Compound & Symmetry & System & Functional & Result \\
\hline
CdBrCl & Pna2$_1$ & - & r²SCAN+rVV10 & energy of formation -1.2 eV/atom \\
Sc$_3$Si$_5$ & P-62m & - & DFT (r2SCAN) & volume 17 Å³/atom \\
Rh$_2$BiTe$_2$ & P6$_3$/mmc & - & DFT (r2SCAN) & density 9.44 g/cm³; energy above competing phases 80 meV/atom; cohesive energy 3.86 eV/atom; states at Fermi level 0.42 per eV per atom \\
AuLiO$_2$ & C2/m & (20-1) face & r²SCAN+rVV10 & surface energy 0.7 J/m2 \\
Sc3Si5 on Si, 3/3 Ge in plane 1, doped to 2.5 × 10²⁰ cm⁻³ & - & - & LDA & electron barrier -0.0741 eV; work of separation 2.87 J/m²; Fermi level's depth in the slab's own bands 0.074 eV; log10 of the p-type contact resistivity -8.30 Ω cm² \\
CdTi$_2$N & P6$_3$/mmc & (10-12) face & DFT (r2SCAN) & surface energy 1.9 J/m2 \\
B1 MgO & - & - & NEVPT2 & energy of Ni²⁺'s ³T2 band 1.16 eV; energy of Ni²⁺'s ³T1(F) band 1.97 eV; energy of Ni²⁺'s ³T1(P) band 3.51 eV \\
Al$_2$CuTe$_3$I & Cm & - & HSE06+D3 & theoretical band gap 2.0 eV \\